Task: estimate the DFT (r2SCAN) result for Ta6AlGe (space group Pm-3).
Answer: tantalum electric field gradient (V_zz) -15.0 ×10²¹ V/m², Ta quadrupolar asymmetry parameter η_Q 0.78, absolute value of eQV_zz/h at the tantalum nucleus 1151 MHz, highest Ta NQR frequency 231 MHz, aluminum electric field gradient (V_zz) 0.00 ×10²¹ V/m² and germanium electric field gradient (V_zz) 0.00 ×10²¹ V/m²

Q: What does r2SCAN shifted to the HSE06 gap give for GaLa2N3 (space group C2/c)?
A: The direct-transition absorption onset at α = 1 × 10⁴ cm⁻¹ is 2.98 eV, the calculated absorption onset energy minus bandgap is 0.35 eV, the direct-transition absorption onset at α = 10 × 10⁴ cm⁻¹ is 3.33 eV, the 589 nm absorption coefficient due to k-conserving transitions is 0.00 per μm and the maximum theoretical PV efficiency for a 0.5-micrometer-thick absorber (direct absorption only) is 4.6 %.

Task: estimate the DFT (r2SCAN) result for AgTi3S6 (space group P-31c).
Answer: ħω_p (intraband, unscreened) 2.24 eV, minimum unscreened plasma energy over polarizations 1.17 eV, position of the lowest plasmon resonance 0.69 eV, width of the transparent region above the plasmon frequency 0.00 eV, α_s (opaque sample) 65 % and daylight transmission at 10 nm thickness 46 %

Q: What does DFT (r2SCAN) give for CoCr3V4 (space group Pmmm)?
A: The ħω_p (intraband, unscreened) is 4.37 eV, the minimum unscreened plasma energy over polarizations is 4.20 eV, the position of the lowest plasmon resonance is 10.56 eV, the α_s (opaque sample) is 40 %, the daylight transmission at 10 nm thickness is 14 % and the width of the energy range where the principal components of Re ε differ in sign is 0.00 eV.

Task: estimate the r2SCAN+rVV10 result for HgAc2O2S2 (space group P-3m1).
Answer: calculated energy band gap 2.10 eV

Task: estimate the r2SCAN+U+rVV10 result for CrKBrCl2 (space group P4/mmm).
Answer: minimum Cr–Cl interatomic distance 2.45 Å, minimum Cr–Br interatomic distance 2.64 Å and minimum K–Br interatomic distance 3.46 Å

Q: What does r2SCAN+U give for FeCoLa2Sr2O8 (space group Pm)?
A: The minimum Co–O interatomic distance is 1.89 Å, the minimum Fe–O interatomic distance is 1.92 Å, the minimum La–O interatomic distance is 2.31 Å and the minimum Sr–O interatomic distance is 2.42 Å.

Q: What does r2SCAN+U give for IrRh2MnO8 (space group Cmmm)?
A: The mean atoms-in-molecules (AIM) charge on Mn is 2.03 e, the mean atoms-in-molecules (AIM) charge on Rh is 1.66 e, the mean atoms-in-molecules (AIM) charge on Ir is 2.01 e and the mean atoms-in-molecules (AIM) charge on O is -0.92 e.

Task: estimate the DFT (r2SCAN) result for SmYO4 (space group Cm).
Answer: density of states effective mass for electrons 2.8 m_0, CB effective density of states at room temperature 1.2e+20 per cm³, spacing of the two lowest CBs 0.57 eV, effective mass of holes 1.5 m_0, valence band DOS mass 3.0 m_0 and effective density of states at the valence band edge at room temperature 1.3e+20 per cm³

Q: What does DFT (r2SCAN) give for CoSc2 (space group I4/mmm)?
A: The mean atoms-in-molecules (AIM) charge on Sc is 1.18 e and the mean atoms-in-molecules (AIM) charge on Co is -2.36 e.

Q: What does r2SCAN+U give for Ni4ZnO5 (space group C2/m)?
A: The C11 is 332 GPa, the C12 is 150 GPa, the C13 is 142 GPa, the C22 is 341 GPa, the C23 is 137 GPa and the C33 is 345 GPa.

Task: estimate the DFT (r2SCAN) result for Sc4Pt2Al (space group R-3m).
Answer: Drude plasma energy ħΩ_p 2.42 eV, root-mean-square Fermi velocity 2.63 ×10⁵ m/s, ρ·λ 23.7 ×10⁻¹⁶ Ω m², lowest free-carrier plasma energy 2.14 eV, largest principal value of ω_p 2.55 eV and ρλ product along the best axis 22.0 ×10⁻¹⁶ Ω m²